R3m Sb2TeSe2(0001) on R-3m B(01-12) / r²SCAN+rVV10 / interface dipole -0.28 eV
ScFe2Ga2C (P4/mmm) / r²SCAN with spin–orbit coupling / orbital moments (spins along [110], Fe) 0.046 μB
Ti2MnCoPt2Ga2 (P-4m2) / DFT-r2SCAN / quadrupole coupling size (Mn) 0.815 MHz / highest NQR line (Mn) 0.244 MHz
Y(SeO4)F (C2/m), 300 K / DFT-r2SCAN / median free path (heat carriers) 12 nm / median lifetime (heat carriers) 3.6 ps
MgPd5Au2 (Pbam) / DFT-r2SCAN / quadrupole coupling size (Au) 72.7 MHz / highest NQR line (Au) 36.6 MHz
NiPd2Pt (C2/m) / DFT-r2SCAN / field gradient Vzz (Pt) 3.46 ×10²¹ V/m² / field gradient's asymmetry (Pt) 0.45
Tl2PdF5 (P4/mmm) / r²SCAN shifted to the HSE06 gap / Abbe number 4.6
KBaMnH6 (F-43m) / DFT-r2SCAN / net moment 0.00 μB per atom
FeInF6 (R-3) / r²SCAN with spin–orbit coupling / orbital moments (spins along [−0.01 1 0], Fe) 0.011 μB / orbital moments (spins along [1 0.52 0.29], Fe) 0.010 μB
AgBi2IrO6 (R3), Ir-193 Mossbauer data / DFT-r2SCAN / quadrupole splitting (Ir) 0.82 mm/s / field gradient Vzz (Ir) 5.32 ×10²¹ V/m² / field gradient's asymmetry (Ir) 0.00
Y3ONS2 (C2/m), point defect N_S, Wyckoff position 4i (0.22, 0, 0.15), at the chemical potential limit that most favours the defect / r²SCAN with HSE06 band edges / formation energy with Fermi level at valence band top (charge 0) 2.76 eV / formation energy with Fermi level at valence band top (charge -1) 3.66 eV
Rh5ZnIn4 (P4/mmm) / DFT-r2SCAN / energy above hull 4 meV/atom
Ba2WO3F4 (Cc), point defect La_Ba, under growth conditions most conducive to the defect, on the 4a site at (0, 0.12, 0) / r²SCAN with HSE06 band edges (remark: further charges may be stable) / formation energy with Fermi level in mid gap -1.09 eV
Au2RuF8 (P-1), Au-197 Mossbauer data / r²SCAN+rVV10 / quadrupole splitting (Au) -1.16 mm/s / field gradient Vzz (Au) -10.4 ×10²¹ V/m² / field gradient's asymmetry (Au) 0.54
RbCoFe2Cl8 (P-1) / DFT-r2SCAN / spin wave stiffness 98 meV Å² / exchange stiffness 0.75 pJ/m
Sr3TeS2 (Immm), point defect Gd_Sr, site multiplicity 4, Wyckoff letter i, coordinates 0, 0, 0.32 / r²SCAN+rVV10 with HSE06 band edges (remark: further charges may be stable; 4f levels left out) / transition level above valence band (+1/0) 2.58 eV / transition level below conduction band (+1/0) 0.06 eV
Cs6Br5 (C2/m) / r²SCAN+rVV10 / nearest neighbours (Cs–Br) 3.61 Å
SrGeIrO6 (P-31c) / r²SCAN with spin–orbit coupling / magnetic anisotropy constant 16.9 MJ/m³ / magnetic anisotropy energy 13 meV per magnetic atom
A-type Y2O3 (P-3m1), point defect Ho_Y, under the most favorable growth conditions for the defect / r²SCAN with HSE06 band edges (remark: further charges may be stable) / formation energy with Fermi level at valence band top (charge 0) 0.22 eV
Ca2LaNbO6 (R3), point defect W_Nb / r²SCAN with HSE06 band edges / transition level above valence band (+1/0) 4.14 eV / transition level below conduction band (+1/0) 1.18 eV / transition level above valence band (0/-1) 4.57 eV / transition level below conduction band (0/-1) 0.76 eV / transition level above valence band (-1/-2) 4.90 eV / transition level below conduction band (-1/-2) 0.42 eV
Sr2Sc2Bi2S (I4/mmm) / DFT-r2SCAN / mean field temperature 198 K / Curie Weiss temperature 198 K / spin wave stiffness 642 meV Å² / exchange stiffness 1.7 pJ/m
D03 FeCo3 / DFT-r2SCAN / colour CIELAB (C*) 6
Fe2Co2Ni3 (C2/m) / r²SCAN with spin–orbit coupling / orbital moments (spins along [0.17 0 1], Fe) 0.052 μB / orbital moments (spins along [0.17 0 1], Co) 0.073 μB / orbital moments (spins along b, Fe) 0.053 μB
Ba2N2F (C2/c), 300 K / DFT-r2SCAN / tunnelling percent of conductivity 5